Computed values

- Ni2Fe3Mn2 (space group I4mm, tetragonal): r2SCAN (remark: doubtful) spin polarization near EF -13.47 %, largest local spin magnetic moment μ_spin 3.031 μ_B